First-principles data

La₃Rh₉GeB₂ (P3̄m1) by r²SCAN -> 5d orbital population per La atom (occupied states) 2.0, occupied La 5d band center relative to the Fermi level -2.51 eV, 4f orbital population per La atom (occupied states) 0.2, occupied La 4f band center relative to the Fermi level -1.82 eV, 4d orbital population per Rh atom (occupied states) 8.3, occupied Rh 4d band center relative to the Fermi level -2.23 eV
SrLaFeVO6 (P1) by r2SCAN+U -> 3d orbital population per V atom (occupied states) 2.9, barycentre of the filled part of the V 3d band referenced to the valence band edge Ev -3.75 eV, 2p orbital population per O atom (occupied states) 5.0, barycentre of the filled part of the O 2p band referenced to the valence band edge Ev -3.53 eV
Li₃FeV(PO₄)₂(OH)₂ (P1) by r2SCAN+U -> 3d orbital population per Fe atom (occupied states) 6.2, barycentre of the filled part of the Fe 3d band referenced to the valence band edge Ev -3.24 eV, 3d orbital population per V atom (occupied states) 3.1, barycentre of the filled part of the V 3d band referenced to the valence band edge Ev -2.50 eV, 1s orbital population per H atom (occupied states) 0.3, barycentre of the filled part of the H 1s band referenced to the valence band edge Ev -7.43 eV
Tl3In3SnBr8 (R-3m) by r2SCAN+rVV10 -> 6s orbital population per Tl atom (occupied states) 2.0, barycentre of the filled part of the Tl 6s band referenced to the valence band edge Ev -4.43 eV, 6p orbital population per Tl atom (occupied states) 0.8, 5s orbital population per In atom (occupied states) 1.9, barycentre of the filled part of the In 5s band referenced to the valence band edge Ev -2.67 eV, 5p orbital population per In atom (occupied states) 0.8
Mg₂Ni₃Zn (R3̄m) by r²SCAN -> 3d orbital population per Ni atom (occupied states) 9.0, occupied Ni 3d band center relative to the Fermi level -1.63 eV, 3d orbital population per Zn atom (occupied states) 10, occupied Zn 3d band center relative to the Fermi level -7.40 eV
La₂FeGa₁₀ (I4/mmm) by r²SCAN -> 4s orbital population per Ga atom (occupied states) 1.0, occupied Ga 4s band center relative to the Fermi level -6.96 eV, 4p orbital population per Ga atom (occupied states) 2.1, occupied Ga 4p band center relative to the Fermi level -3.74 eV
La₆Ga₁₁TaO₂₈ (C2) by r²SCAN -> 4p orbital population per Ga atom (occupied states) 0.8, barycentre of the filled part of the Ga 4p band referenced to the valence band edge Ev -2.96 eV, 5d orbital population per Ta atom (occupied states) 2.3, barycentre of the filled part of the Ta 5d band referenced to the valence band edge Ev -3.73 eV, 2p orbital population per O atom (occupied states) 4.9, barycentre of the filled part of the O 2p band referenced to the valence band edge Ev -1.84 eV
Sr₃Ni₄In₄ (I4̄3m) by r²SCAN -> 3d orbital population per Ni atom (occupied states) 8.9, occupied Ni 3d band center relative to the Fermi level -1.67 eV, 5s orbital population per In atom (occupied states) 1.5, occupied In 5s band center relative to the Fermi level -5.61 eV, 5p orbital population per In atom (occupied states) 2.6, occupied In 5p band center relative to the Fermi level -2.05 eV
C₁₆H₁₄CuIN₂S₃ (P1̄) by r2SCAN+rVV10 -> 2p orbital population per C atom (occupied states) 2.7, barycentre of the filled part of the C 2p band referenced to the valence band edge Ev -6.22 eV, 3p orbital population per S atom (occupied states) 3.8, barycentre of the filled part of the S 3p band referenced to the valence band edge Ev -4.23 eV, 5p orbital population per I atom (occupied states) 5.6, barycentre of the filled part of the I 5p band referenced to the valence band edge Ev -2.20 eV
Li₃MnV₄O₁₂ (P1) by r2SCAN+U -> 3d orbital population per Mn atom (occupied states) 5.1, barycentre of the filled part of the Mn 3d band referenced to the valence band edge Ev -3.66 eV, 3d orbital population per V atom (occupied states) 2.9, barycentre of the filled part of the V 3d band referenced to the valence band edge Ev -5.50 eV, 2p orbital population per O atom (occupied states) 4.9, barycentre of the filled part of the O 2p band referenced to the valence band edge Ev -4.72 eV
C8H16BrCoN4O5 (P21/m) by r2SCAN+rVV10 -> 2p orbital population per N atom (occupied states) 3.1, barycentre of the filled part of the N 2p band referenced to the valence band edge Ev -6.30 eV, 1s orbital population per H atom (occupied states) 0.6, barycentre of the filled part of the H 1s band referenced to the valence band edge Ev -5.96 eV, 3d orbital population per Co atom (occupied states) 7.4, barycentre of the filled part of the Co 3d band referenced to the valence band edge Ev -2.03 eV
Mg₂NiIrGe₂ (Ibam) by r²SCAN -> 4p orbital population per Ge atom (occupied states) 3.5, occupied Ge 4p band center relative to the Fermi level -3.73 eV